DFT results

## Ca1 Cu4 Ni2 in I4/mmm, (101) surface, film 7.6 angstroms in thickness
HISS results
density of states within about 0.2 eV of the Fermi level: 0.310 states/eV per atom

## Cu1 F6 Ni1 in R3̄
vdW-DF-cx results
density of states within about 0.2 eV of the Fermi level: 1.042 states/eV per atom
largest spin moment on one atom: 0.000 μB

## C2 Co1 La1 in Amm2
DFT-r2SCAN results
density of states within about 0.2 eV of the Fermi level: 0.332 states/eV per atom
mean Fermi velocity: 1.929 10⁵ m/s

## Y2IrIn in P4/mmm, (110) surface, 9.7 Å film
DFT-PBEsol results
density of states within about 0.2 eV of the Fermi level: 0.668 states/eV per atom

## Al5 Sc6 Zn1 in Cmmm, (010) surface, film 21.2 angstroms in thickness
DFT-r2SCAN results
density of states within about 0.2 eV of the Fermi level: 0.467 states/eV per atom

## Co1 Ir1 O6 Sr1 in P312, (112̄0) surface, film 7.6 angstroms in thickness
DFT (LDA) results
remark: doubtful
density of states within about 0.2 eV of the Fermi level: 0.403 states/eV per atom
spin polarisation near the Fermi level: -18.14 %
largest spin moment on one atom: 1.475 μB

## Mo2 Ta3 W2 in P1̄
r2SCAN+SOC results
density of states within about 0.2 eV of the Fermi level: 0.598 states/eV per atom

## Co1 Ge1 Pt1 in P3m1, (112̄0) surface, film 8.1 angstroms in thickness
DFT (LDA) results
density of states within about 0.2 eV of the Fermi level: 1.101 states/eV per atom
spin polarisation near the Fermi level: -45.15 %
largest spin moment on one atom: 1.408 μB

## C2 Co1 Sc1, thin (100)-oriented layer, ca. 12 Å thick, outermost cobalt exchanged for nickel
DFT-r2SCAN results
density of states within about 0.2 eV of the Fermi level: 0.353 states/eV per atom

## Co3Ni2 in R-3m, (11-20) surface, 6.1 Å film
DFT-PBEsol results
density of states within about 0.2 eV of the Fermi level: 1.235 states/eV per atom
spin polarisation near the Fermi level: -75.15 %
largest spin moment on one atom: 1.893 μB

## Fe7Ga3 in C2/m
DFT-PBEsol results
density of states within about 0.2 eV of the Fermi level: 0.628 states/eV per atom
spin polarisation near the Fermi level: -39.09 %
shear modulus (Hill average): 64.85 GPa
Young's modulus (Hill average): 174.0 GPa
largest spin moment on one atom: 2.323 μB
Poisson's ratio (Hill average): 0.341

## Cu4 Ni2 Y1 in I4/mmm
mBEEF results
density of states within about 0.2 eV of the Fermi level: 0.464 states/eV per atom